Calculated properties

ωB97M-V//r2SCAN+rVV10 gives the reaction OMe* + RuO4 → RuO4(OMe)* (bound by one of its O in the place of that OMe) on OCH₃-covered SiO₂(101) in the α-cristobalite phase with an areal density of 4.9 OCH₃/nm² (1.63 nm² cell) (remark: r2SCAN+rVV10 missed its lab check on barriers) a surface reaction barrier starting from the adsorbed state of 1.53 eV and a transition-state energy relative to the separated reactants of 1.05 eV.
RPBE//r2SCAN+rVV10 predicts that the reaction C2F3O2* → CF3* + CO2 at a full inhibitor layer of CF3COOH (bound by CF3COOH → C2O2F3* + ½ H2; 5.6 per nm²) on pristine TiN(100) (1.78 nm² cell) (remark: r2SCAN+rVV10 missed its lab check on layers' densities and losses; a higher saddle may lie on the way) has an energy barrier of 3.21 eV.
rev-vdW-DF2//r2SCAN+rVV10 predicts that the reaction MoOCl4 → MoOCl3* + Cl* (with one of the surface's O pulled off it and onto the Mo in the product's settled form) on amorphous HfO₂ bearing 6.7 fluorine atoms per square nanometer (1.19 nm² cell) (remark: r2SCAN+rVV10 missed its lab check on barriers; a lower path may exist; an unconfirmed saddle; one patch of a glass that a learned potential made; the slab has a lower form) has a surface reaction barrier starting from the adsorbed state of 0.95 eV and a transition-state energy relative to the separated reactants of -0.34 eV.
r2SCAN+rVV10 gives the reaction Ru(PhEt)(Et-chd) → Ru(Et-chd)* + PhEt* (Ru(PhEt)(Et-chd) = (1-ethyl-1,4-cyclohexadiene)(ethylbenzene)ruthenium) on bare Cu(111) (1.48 nm² cell) (remark: this method missed its lab check on barriers; the saddle may be that of another motion) a surface reaction barrier starting from the adsorbed state of 0.85 eV and a transition-state energy relative to the separated reactants of -0.44 eV.
r2SCAN+rVV10 predicts that the reaction Ru(dmbd)(CO)3 → Ru(dmbd)(CO)2* + CO (Ru(dmbd)(CO)3 = tricarbonyl(2,3-dimethylbutadiene)ruthenium) on β-Si₃N₄(0001) surface terminated with 6.0 Si-H and 6.0 NH groups per nm² (1.50 nm² cell) (remark: this method missed its lab check on barriers) has a surface reaction barrier starting from the adsorbed state of 2.40 eV and a transition-state energy relative to the separated reactants of 1.77 eV.
r2SCAN+rVV10 predicts that the reaction Si-H* + MoF6 → Si-F* + MoHF5 on hydrogen-passivated Si₀.₅Ge₀.₅(100)-(2×1) surface with a single H on every dimer atom (1.22 nm² cell) (remark: this method missed its lab check on barriers; an electron probably moves on adsorption; one random arrangement of the alloy; the path was followed in a higher electronic state) has a surface reaction barrier starting from the adsorbed state of 0.87 eV.
r2SCAN+rVV10 gives the reaction MoO2(acac)2 → MoC10H14O5* + O* (MoO2(acac)2 = bis(acetylacetonato)dioxomolybdenum) on Si(100)-(2×1):H with one H per dimer atom (2.36 nm² cell) (remark: this method missed its lab check on barriers) a surface reaction barrier starting from the adsorbed state of 0.61 eV and a transition-state energy relative to the separated reactants of -0.17 eV.
r2SCAN+rVV10 gives the reaction C5H14NSi* → CH2* + C4H12NSi* at a full inhibitor layer of (dimethylamino)trimethylsilane (bound by SiMe3(NMe2) → SiC5H14N* + ½ H2; 2.0 per nm²) on bare Mo(110) surface (1.54 nm² cell) (remark: this method missed its lab check on layers' densities and losses) an energy barrier of 0.28 eV.
optB88-vdW//r2SCAN+rVV10 predicts that the reaction Mo(cht)(CO)2* + H2 → MoH(CO)2(cht·H)* (with further changes of bonds) on a-Ta₂O₅ (4.7 OH nm⁻²) bearing Mo(cht)(CO)₂* from Mo(cht)(CO)₃ → Mo(cht)(CO)₂* + CO (1.27 nm² cell) (remark: not checked against measurements; a higher saddle may lie on the way; one patch of a glass that a learned potential made; other bonds change too; the slab has a lower form) has a surface reaction barrier starting from the adsorbed state of 1.73 eV and a transition-state energy relative to the separated reactants of 1.60 eV.
RPBE//r2SCAN+rVV10 gives the reaction Ru(acac)3 → C15H20O6Ru* + H* (by C-H scission; Ru(acac)3 = tris(acetylacetonato)ruthenium) on bare Pt(111) surface (1.67 nm² cell) (remark: r2SCAN+rVV10 missed its lab check on barriers; its electronic state is in doubt; the adsorbed molecule has a nearly broken bond) a surface reaction barrier starting from the adsorbed state of 0.91 eV.
HSE06-D3(BJ)//r2SCAN+rVV10 predicts that the reaction Si3H8 → SiH(SiH3)2* + H* (with one of the surface's OH pulled off it and onto the Si in the product's settled form, so that the unit has no bond to the surface) on a-Al₂O₃ (7.2 OH/nm²) (1.11 nm² cell) (remark: r2SCAN+rVV10 missed its lab check on barriers; a higher saddle may lie on the way; includes a surface proton's move; one patch of a glass that a learned potential made; the slab has a lower form) has a surface reaction barrier starting from the adsorbed state of 1.54 eV.
r2SCAN+rVV10 gives the reaction C8H10N* + H2 → PhNMe2 + H* at a full inhibitor layer of N,N-dimethylaniline (bound by PhNMe2 → C8H10N* + ½ H2; 1.9 per nm²) on bare Ru(0001) (1.57 nm² cell) (remark: this method missed its lab check on layers' densities and losses; a lower path may exist; the saddle may be that of another motion) a surface reaction barrier starting from the adsorbed state of 0.47 eV, a transition-state energy relative to the separated reactants of 0.34 eV and a max ΔE‡ from a minimum on the path of 0.93 eV.